{"formula": "amorphous InGaZnO4 (cooled at 3 K/ps)", "case": "O atom (bonded to 1 Ga and 3 Zn at 1.95 to 2.02 Å), defect-free, quenched sample 4", "xc": "r2SCAN", "remark": "such values missed their lab check; a learned potential made the glass; the sign means little, as η is near 1", "oxygen-17 quadrupolar coupling C_Q [MHz]": -2.18, "asymmetry parameter of the nuclear quadrupole interaction": 0.99}
{"formula": "hydroxylated α-cristobalite SiO2(101) (single silanols, 4.9 OH/nm²)", "case": "O atom (in C2F3O2; bonded to C; accepting an H bond from O) of the adsorbed product of the step OH* + CF3COOH → O2CCF3* + H2O, areal coverage of 0.61 per square nanometer", "xc": "r2SCAN+rVV10", "remark": "the product may have lower forms", "d(O–C) [Å]": 1.20, "H···A contact length of the accepted hydrogen bond (D = O) [Å]": 2.14, "perpendicular height above the outermost heavy atom of the adsorbate-free substrate [Å]": 1.1}
{"formula": "rearranged form of bare monoclinic HfO2(001)", "case": "recoil ejection of Hf from the surface, outward normal impulse on the hafnium atom, bound to the surface via 5 oxygen neighbors and recessed 0.92 Å from the highest atom, 1.06 nm² simulation cell at 0 K", "xc": "r2SCAN molecular dynamics", "remark": "not checked against measurements; may be off, as the trajectory didn't conserve energy well; it probably has to squeeze past another atom; from the kinematics of one elastic head-on hit from behind, so not a sputtering threshold", "He ion energy required to give the threshold recoil in a head-on elastic collision [eV]": 168, "Ne ion energy required to give the threshold recoil in a head-on elastic collision [eV]": 39.4, "Ar ion energy required to give the threshold recoil in a head-on elastic collision [eV]": 24.1, "Kr ion energy required to give the threshold recoil in a head-on elastic collision [eV]": 16.6, "Xe ion energy required to give the threshold recoil in a head-on elastic collision [eV]": 14.7, "electron energy at which the maximum energy transfer T_max equals the threshold recoil energy [keV]": 696}